formula, symmetry, system, functional, remark, surface energy [J/m2]
intermetallic TiNb5, "Cmmm, #65", "(100) surface, thickness t = 9.2 Å", GGA-PBEsol, -, 2.2
intermetallic LaYInGa, "P4mm, #99", "(110) surface, thickness t = 13.0 Å", GGA-PBEsol, -, 1.0
WTiSi2, Pmn21, "(100) surface, 6.0 Å film", r²SCAN, -, 1.9
intermetallic TiRhCu, "I4mm, #107", "(110) surface, thickness t = 11.1 Å", r2SCAN+SOC, doubtful: it includes the strain energy of another functional's geometry, 2.0